Simulation summary

A neutral platinum-on-yttrium antisite in tetragonal Au2PtY [I-4m2] (36-site supercell) was studied in HSE06, where its DOS within ~0.4 eV of EF equals 0.302 states/eV per atom.
cubic AlZnRhIr [P-43m] was studied in BEEF-vdW, where its DOS within ~0.4 eV of EF equals 0.332 states/eV per atom.
Within PBEsol, monoclinic In3CuAgAu [C2/m] is found to have a DOS within ~0.4 eV of EF of 0.324 states/eV per atom.
Within HSE06, a neutral silicon-on-nickel antisite (4-fold site) in tetragonal ZnNi3La2Si4 [P-4m2] (30-site supercell) is found to have a DOS within ~0.4 eV of EF of 0.267 states/eV per atom.
tetragonal Zn6ScY [P4/mmm] was studied in HSE03, where its DOS within ~0.4 eV of EF equals 0.265 states/eV per atom.
orthorhombic ZrSb [Cmcm] was studied in PBEsol, where its DOS within ~0.4 eV of EF equals 0.643 states/eV per atom.
A neutral manganese-on-iron antisite in hexagonal FeMn3Sc2 [P63/mmc] (36-site supercell) was studied in AM05, where its DOS within ~0.4 eV of EF equals 1.205 states/eV per atom, its spin polarization near EF equals 3.02 %, its total magnetic moment per cell equals 9.169 μ_B and its maximum site-projected spin moment equals 2.005 μ_B.
Lead incorporated on the germanium sublattice in C38-type AlMnGe (1/8 substitution) was studied in HSE06, where its DOS within ~0.4 eV of EF equals 0.296 states/eV per atom, its spin polarization near EF equals -14.80 %, its total magnetic moment per cell equals 29.14 μ_B and its maximum site-projected spin moment equals 3.954 μ_B.
Cr3Si-type AlNb3 was studied in LAK, where its DOS within ~0.4 eV of EF equals 1.226 states/eV per atom.
monoclinic Sn2PtLa [P21/m] was studied in AM05, where its DOS within ~0.4 eV of EF equals 0.387 states/eV per atom.
cubic Zn8PtPd25La12 [Pm-3m] was studied in r2SCAN, where its DOS within ~0.4 eV of EF equals 0.382 states/eV per atom.
A neutral silicon vacancy (site 3 of 3) in orthorhombic CoZrSi3 [Cmmm] (50-site supercell) was studied in LDA, where its DOS within ~0.4 eV of EF equals 0.394 states/eV per atom.
Vanadium incorporated on the titanium sublattice in A15 PdTi3 (1/24 substitution) was studied in HSE06, where its DOS within ~0.4 eV of EF equals 0.817 states/eV per atom.
Within r2SCAN, a neutral native phosphorus interstitial in trigonal Mo5NbTaP7 [P3m1] (42-site supercell) is found to have a DOS within ~0.4 eV of EF of 0.448 states/eV per atom.
Within BEEF-vdW, cubic AlCoIrTi [F-43m] is found to have a DOS within ~0.4 eV of EF of 0.442 states/eV per atom and a maximum site-projected spin moment of 0.988 μ_B.
Within HSE12s+SOC, tetragonal ordered Ba1.5Sr0.5CaTcO6 [P-4] (remark: doubtful: the run may have ended in a false, metastable or unconverged electronic or spin state) is found to have a DOS within ~0.4 eV of EF of 0.263 states/eV per atom.
Ge2SbSe3 [P21/m] was studied in vdW-DF-cx, where its DOS within ~0.4 eV of EF equals 0.214 states/eV per atom.
Within r2SCAN, a substitutional lithium atom in fcc Au (1/27 substitution) (remark: doubtful) is found to have a DOS within ~0.4 eV of EF of 0.277 states/eV per atom.
monoclinic AgAu2Nb [Cm] was studied in r2SCAN, where its DOS within ~0.4 eV of EF equals 0.569 states/eV per atom.
Within HSE06, gold incorporated on the zinc sublattice in tetragonal Al2ZnCu4Ti [P4/mmm] (1/4 substitution) is found to have a DOS within ~0.4 eV of EF of 0.319 states/eV per atom.
Within LDA, trigonal NbTa2Hf3C6 [P3m1] is found to have a DOS within ~0.4 eV of EF of 0.260 states/eV per atom.
Within PBEsol, a neutral Ni vacancy in Rh5PtNi2 [I4/mmm] (32-atom cell) is found to have a DOS within ~0.4 eV of EF of 1.490 states/eV per atom, a spin polarization near EF of -12.62 %, a total magnetic moment per cell of 13.57 μ_B and a maximum site-projected spin moment of 0.852 μ_B.
A neutral oxygen interstitial in tetragonal InMg8 [I4/mmm] (27-site supercell) was studied in PBEsol, where its DOS within ~0.4 eV of EF equals 0.411 states/eV per atom.
In substituting for Mg (13-fold site) in Mg6RhAg [C2/m] (1 in 24) was studied in r2SCAN, where its DOS within ~0.4 eV of EF equals 0.308 states/eV per atom.
Li substituting for Ag (next to 8 Ag and 4 Ga) in Ag6GaAl [P4/mmm] (1 in 24) was studied in r2SCAN+D3(BJ), where its DOS within ~0.4 eV of EF equals 0.276 states/eV per atom.
Molybdenum incorporated on the ruthenium sublattice (site 4 of 5) in trigonal Co3Ru5 [P3m1] (5% Mo doping) was studied in HSE06, where its DOS within ~0.4 eV of EF equals 0.545 states/eV per atom, its spin polarization near EF equals -12.79 %, its total magnetic moment per cell equals 30.41 μ_B and its maximum site-projected spin moment equals 2.362 μ_B.
Fe12Ga2SiGe [I4/mmm] was studied in LDA, where its DOS within ~0.4 eV of EF equals 0.977 states/eV per atom, its spin polarization near EF equals -8.20 % and its maximum site-projected spin moment equals 2.499 μ_B.
A neutral oxygen interstitial in tetragonal GaZn2Y3 [P4/mmm] (24-site supercell) was studied in HSE06, where its DOS within ~0.4 eV of EF equals 0.520 states/eV per atom.
Within PBEsol, tetragonal Ru4VNb3 [P4/mmm] is found to have a DOS within ~0.4 eV of EF of 0.961 states/eV per atom.
A neutral yttrium vacancy in rhombohedral Y3MgSr3S8 [R-3m] (30-site supercell) was studied in r2SCAN+D3(BJ)-ATM, where its DOS within ~0.4 eV of EF equals 0.276 states/eV per atom.
Within TPSS, lanthanum incorporated on the strontium sublattice (4-fold site) in tetragonal Sr5Ge3 [I4/mcm] (10% La doping) (remark: doubtful: the average over energy may be far from the value at the Fermi level itself, and can even change the other way) is found to have a DOS within ~0.4 eV of EF of 0.411 states/eV per atom.
Within PBEsol, a neutral iron-on-copper antisite (site 1 of 2) in tetragonal Cu2PtFe [I-4m2] (32-site supercell) is found to have a DOS within ~0.4 eV of EF of 0.718 states/eV per atom, a spin polarization near EF of -55.28 %, a total magnetic moment per cell of 29.12 μ_B and a maximum site-projected spin moment of 2.957 μ_B.